Compound  Symmetry  Theory  Result
Ag2ZnGa  P4/mmm  r2SCAN meta-GGA  interband ε2 (0.5 eV) 36; interband ε2 (0.75 eV) 43; interband ε2 (1 eV) 37; interband ε2 (1.25 eV) 35; interband ε2 (1.5 eV) 28; interband ε2 (2 eV) 20
Ca2Rh  Fm-3m  r2SCAN meta-GGA  absorption of a small sphere in water (400 to 700 nm) 25 μm²/μm³; absorption of a small sphere in water (700 to 1350 nm) 4.4 μm²/μm³
Y12Ni5Al  Immm  r2SCAN meta-GGA  net moment 0.00 μB/atom
WRu3  P6_3/mmc  r2SCAN meta-GGA  states at Fermi level with spin-orbit coupling 1.02 per eV per atom; cohesive energy with spin-orbit coupling 6.52 eV/atom
AcCo2O6  C2/m  r2SCAN+U  energy of formation -1.65 eV/atom
Pd6Au3Te  P21/m  r2SCAN meta-GGA  field gradient Vzz (Te) 7.11 ×10²¹ V/m²; field gradient's asymmetry (Te) 0.45
VRhIrPt  Pmmm  r2SCAN meta-GGA  interband ε2 (0.5 eV) 63; interband ε2 (0.75 eV) 45; interband ε2 (1 eV) 50; interband ε2 (1.25 eV) 46; interband ε2 (1.5 eV) 45; interband ε2 (2 eV) 51
La8RhGe5  I-4  r2SCAN meta-GGA  energy of formation -0.90 eV/atom